First-principles data

Li2AgAsSeS3 (Cm) by HSEsol -> calculated lowest direct bandgap 2.400 eV, median optical transition energy E_med 5.802 eV
TiCoGe (P63/mmc) by DFT (r2SCAN) -> E_form -0.48 eV per atom
KScIn2Br6 (R3), at 3 GPa by DFT (LDA) -> calculated bandgap 2.44 eV
Ru3CoAgAl4 (Fmm2), +1.2% biaxial strain in the (001) plane by DFT (r2SCAN) -> cell parameter a 4.457 Å, cell length b 13.26 Å, lattice parameter c 8.528 Å, density 7.618 g/cm^3, average nearest-neighbor distance 2.549 Å, minimum first-shell coordination distance d_min of Co 2.575 Å
La4AsSe3 (R-3m), on the lattice of La4AsTe3 by DFT (r2SCAN) -> average nearest-neighbor distance 3.172 Å, average Se-site bond length (6 nearest neighbors) 3.232 Å
ScAl6BSb8 (P3m1) by SevenNet-l3i5 (machine-learned potential) -> B_0 50 GPa
KLiTlP (R3m) by PET-OMAD-S (machine-learned potential) -> softest optical mode frequency at q = 0 (negative if unstable) 77.32 cm-1
NbSe2 (P63mc), +1% uniaxial strain along [11-20], other dimensions held by BEEF-vdW -> average DOS within approximately ±0.4 eV of the Fermi level 0.752 states/eV per atom
LaCuF4 (P4/mmm) by DFT-PBEsol (remark: doubtful) -> hole conductivity effective mass (directional harmonic mean) 8.849 mₑ
ZnN2 (C2/m), on the lattice of HgN2 by hybrid DFT (HSE06) -> calculated bandgap 0.61 eV
TaNbNiAl5 (Pmm2) by DFT (r2SCAN) -> Debye temperature from elastic constants 491.0 K
Hf7Ru (I4/mmm) by DFT (LDA) -> average volume per atom 19.4 Å^3/atom